DFT results

YbCuSb (P63/mmc), Zn substituting for Cu, 1 in 8; hybrid DFT (HSE06) (remark: doubtful: it includes the strain energy of another functional's geometry); substitutional energy 0.78 eV
NbO (Pm-3m), Mg substituting for Nb, 1 in 12; PET-OMAD-S (machine-learned potential); substitutional energy 0.22 eV
A15 Ta3Sn, Ca substituting for Sn, 1 in 8; SCAN+rVV10; substitutional energy 3.88 eV
SrYCuS3 (Cmcm), P substituting for S (5-fold site), 1 in 18; hybrid DFT (HSE06) (remark: doubtful: it includes the strain energy of another functional's geometry); substitutional energy 3.26 eV
pyrite-type SnO2 (Pa-3), Co substituting for Sn, 1 in 8; DFT (r2SCAN); substitutional energy 4.16 eV
Nb3WSeTe7 (Cm), Sb substituting for Nb (site 2 of 3), 1 in 9; SevenNet-0 (machine-learned potential) (remark: doubtful: it includes the strain energy of another functional's geometry); substitutional energy 2.13 eV
Sr2GeAsSb (P-1), Au substituting for Ge, 1 in 6; SG4 (remark: doubtful: it includes the strain energy of another functional's geometry); substitutional energy -0.54 eV
V6FeIr (Pm-3), Al substituting for Fe, 1 in 4; PET-OMat-S (machine-learned potential); substitutional energy -0.18 eV
β-tungsten monoboride (Cmcm), Ga substituting for B, 1 in 14; r2SCAN+SOC (remark: doubtful: it includes the strain energy of another functional's geometry); substitutional energy 3.24 eV
CaZn2GaSi (I-4m2), Cd substituting for Ga, 1 in 5; MACE-MPA-0 (machine-learned potential); substitutional energy 0.44 eV
MgHfNiZn (F-43m), In substituting for Mg, 1 in 8; BEEF-vdW; substitutional energy -0.05 eV
tetragonal SrTiO3 (I4/mcm), Pb substituting for Ti, 1 in 8; hybrid DFT (HSE06); substitutional energy 8.69 eV
ZrSnS4 (P1), Ta substituting for Sn (site 1 of 2), 1 in 4; PET-MAD-S 1.6+D3(BJ) (machine-learned potential); substitutional energy -2.28 eV
CaTlBr3, In substituting for Ca in a sheet, 1 in 6; DFT (r2SCAN); substitutional energy 4.71 eV
ZrCu2Ga (Fm-3m), Al substituting for Ga, 1 in 8; r2SCAN+D3(BJ)-ATM; substitutional energy -0.25 eV
NaH2S2O4 (C2), Se substituting for S (2-fold site), 1 in 8; SCAN (remark: doubtful: it includes the strain energy of another functional's geometry); substitutional energy 0.23 eV
Pd4SiP (Fddd), Ge substituting for Si, 1 in 4; MACE-MPA-0 (machine-learned potential); substitutional energy 0.51 eV
Mg2B (C2/m), S substituting for B, 1 in 18; DFT (LDA) (remark: doubtful: it includes the strain energy of another functional's geometry); substitutional energy 0.45 eV
rhombohedral ScCuO2, Ge substituting for O, 1 in 14; r2SCAN+D3(BJ)-ATM; substitutional energy 7.63 eV
La4Ni3Sb8 (Fmm2), Ga substituting for Sb (site 3 of 3), 1 in 16; DFT (PBEsol); substitutional energy 0.70 eV
antiperovskite Ti3InN, Fe substituting for In, 1 in 8; PET-OMat-S (machine-learned potential); substitutional energy 0.12 eV
Sn3Te (P4/mmm), I substituting for Te, 1 in 8; hybrid DFT (HSE06); substitutional energy 0.46 eV
Pd12Au3Sb (P4/mmm), Pt substituting for Au (site 1 of 2), 1 in 6; vdW-DF2 (remark: doubtful: it includes the strain energy of another functional's geometry); substitutional energy 0.24 eV
Zr2In9 (P-3m1), Ta substituting for Zr, 1 in 6; DFT (r2SCAN); substitutional energy 2.15 eV